{"compound": "MgZn2O3", "space_group": "Imm2", "method": "DFT-PBEsol", "structural energy difference relative to the P-3m1 form [meV/atom]": -27.33}
{"compound": "CsK2Br3", "space_group": "Immm", "method": "DFT (LDA)", "remark": "doubtful: it includes the strain energy of another functional's geometry", "structural energy difference relative to the P-3m1 form [meV/atom]": 11.65}
{"compound": "Sc3C2", "space_group": "R-3c, #167", "method": "WC", "remark": "doubtful: it includes the strain energy of another functional's geometry", "structural energy difference relative to the P-3m1 form [meV/atom]": 19.34}
{"compound": "Nb2C", "space_group": "Pnnm", "method": "rSCAN", "remark": "doubtful: it includes the strain energy of another functional's geometry", "structural energy difference relative to the P-3m1 form [meV/atom]": 1.37}